Calculations on AlTi(BO<sub>3</sub>)<sub>2</sub> (P2/c, #13) with Boltzmann equation in r2SCAN+U yield a relative contribution of phonon coherences to the lattice thermal conductivity at 300 K (BTE, r2SCAN+U) of 3.75 % and a mean relative phonon linewidth at 300 K (BTE, r2SCAN+U) of 0.92 %.

Calculations on Nd<sub>3</sub>Ni<sub>2</sub>TaO<sub>9</sub> (P2<sub>1</sub>/c, #14) with Boltzmann equation in r2SCAN+U yield a relative contribution of phonon coherences to the lattice thermal conductivity at 300 K (BTE, r2SCAN+U) of 18.65 %.

Calculations on HfVO<sub>3</sub> (Cmcm, #63) with Boltzmann equation in r2SCAN+U yield a relative contribution of phonon coherences to the lattice thermal conductivity at 300 K (BTE, r2SCAN+U) of 1.00 % and a mean relative phonon linewidth at 300 K (BTE, r2SCAN+U) of 1.10 %.

Calculations on double perovskite barium manganese tungstate with Boltzmann equation in r2SCAN+U yield a relative contribution of phonon coherences to the lattice thermal conductivity at 300 K (BTE, r2SCAN+U) of 7.87 % and a mean relative phonon linewidth at 300 K (BTE, r2SCAN+U) of 2.23 %.